Computed values

Q: What does HSE06 give for Cd substituting for Al in Sc3RhAl3Si2 (P-62m) (1 in 9)?
A: The density of states within about 0.4 eV of the Fermi energy is 0.236 states/eV per atom.

Task: estimate the r2SCAN result for KNa2VO4 (I-42m, no. 121).
Answer: computed lowest direct bandgap 4.315 eV